| Crystal | Space group | System | Theory | Remark | EA [eV] |
|---|---|---|---|---|---|
| monoclinic Bi2Sb4SeTe8 | C2/m | ultrathin sheet, 2-layer stack | SG4 | - | 4.40 |
| GaTaO4 | Pbcn | (010) surface, 5.8 Å film | r2SCAN+D3(BJ) | - | 3.50 |
| vacancy-ordered double perovskite Cs2TeCl6(111) | - | 12.0 Å thick film | DFT-PBEsol | - | 3.38 |
| Be3N2 | - | slab cut parallel to the (10-10) plane, ≈7-Å-thick layer | DFT (LDA) | - | 1.63 |
| trigonal KFeMo2O8(10-10) | P-3m1 | 4.9 Å thick film | DFT-HSE06 | doubtful: the run may have ended in a false, metastable or unconverged electronic or spin state | 3.83 |
| InI2 | - | (001) film, about 11 Å thick, with Cl for the outermost I | HSE12 | - | 3.70 |
| monoclinic Rb4NiO4(010) | C2/m | 6.3 Å thick film | DFT-HSE06 | doubtful: this k-mesh is coarse for a metal | 0.52 |
| Ga2Se5 | C2/m | sheet, 2 layers | MGGAC | - | 3.85 |
| tetragonal NaH3ZnO3(100) | P42bc | 10.7 Å thick film | DFT-HSE06 | - | 2.17 |
| orthorhombic SrMg2CrN4(110) | Pmn21 | 8.8 Å thick film | DFT-r2SCAN | - | 0.94 |
| MoBiF6 | R-3 | (10-10) surface, 4.9 Å film | HISS | - | 3.07 |
| tetragonal Cs2MoOBr5(100) | I4mm | 15.0 Å thick film | DFT (LDA) | - | 5.07 |
| hexagonal Mg3N2(10-10) | P63/mmc | 9.0 Å thick film | DFT-PBEsol | - | 3.09 |
| monoclinic TaMoSe3Te | Cm | ultrathin sheet, 1 layer thick | rVV10 | - | 5.12 |
| beta-TeI | C2/m | ultrathin sheet, 2-layer stack | revTPSS | - | 4.83 |
| monoclinic Ca2CoTeO6(010) | P21/c | 8.4 Å thick film | r2SCAN+rVV10 | - | 4.87 |
| MgZn2SSe2 | P3m1 | (11-20) surface, 6.0 Å film | DFT-HSE06 | - | 3.18 |
| orthorhombic MgSnN2(100) | Pna21 | 11.8 Å thick film | DFT-r2SCAN | - | 4.34 |
| tetragonal Rb2NaLaF6(100) | I4/m | 6.3 Å thick film | DFT-r2SCAN | - | 1.06 |
| wolframite-type MgWO4 | P2/c | (001) surface, 4.9 Å film | DFT-PBEsol | - | 3.36 |
| GaAl2N3 | I-4m2 | (100) surface, 4.7 Å film | DFT-HSE06 | - | 3.30 |
| trigonal CaY2Te3(11-20) | P-3m1 | 4.4 Å thick film | DFT-PBEsol | - | 2.98 |
| orthorhombic Sr2BeP2(100) | Cmc21 | 7.9 Å thick film | DFT-HSE06 | - | 2.71 |
| BaMnP2Se8 | P-3 | (10-10) surface, 10.5 Å film | DFT-r2SCAN | - | 5.56 |
| AgZnAsO4 | I-4 | (100) surface, 7.5 Å film | r2SCAN+rVV10 | - | 5.25 |
| Li3AcBi2 | P-3m1 | (11-20) surface, 9.5 Å film | DFT (LDA) | - | 3.26 |
| monoclinic Co2P2O7(010) | P21/c | 4.8 Å thick film | DFT-r2SCAN | not the ground state | 4.98 |
| Ga6Te4SeS | - | neutral tellurium vacancy (site 4 of 4) in a sheet, 60-atom simulation cell | r2SCAN+D4 | doubtful | 4.30 |
| tetragonal TaVO5(100) | P4/n | 13.6 Å thick film | MS1 | - | 5.49 |
| BiTe2 | C2/m | sheet, 1 layer | optB86b-vdW | - | 4.32 |
| perovskite NaCoF3(001) | - | 10.7 Å thick film | HISS | not the ground state | 1.82 |
| Ba2OsH6 | Fm-3m | (111) surface, 4.6 Å film | rVV10 | - | 1.31 |